crystal, symmetry, case, functional, specific surface energy [J/m2]
triclinic gold germanide Au₃Ge₂ (010) surface, P1̄, 5.3 Å film, PET-OMat-S (machine-learned potential), 0.44